## [Si(C3H2O4)(OH)3]⁻(aq), trigonal bipyramidal, singlet, ligand bound by 2 carboxyl O; ligand, in any protonation state: malonate
B3LYP-D4/C-PCM with 12 explicit outer waters results
mean coordination bond length ⟨Si–O(carboxyl)⟩: 1.800 angstrom
average Si–OH bond length: 1.682 angstrom
count of donated hydrogen bonds to outer-sphere water: 3
number of hydrogen bonds donated to the solute by outer-shell water molecules: 7